Calculated properties

## Ru2Fe4Co5Ni (I4/mmm)
PET-OMat-S (machine-learned potential) results
remark: doubtful: the cell and its end members may not have kept one structure
enthalpy of mixing ΔH_mix from the P4/mmm end members RuFe2Ni3 and RuFe2Co3: 16.18 meV/atom